Q: What does HSE06@PBE give for cubic SrF2?
A: The calculated largest E_g near the Fermi energy is 9.165 eV and the calculated energy of the lowest unoccupied state relative to the highest occupied state is 9.165 eV.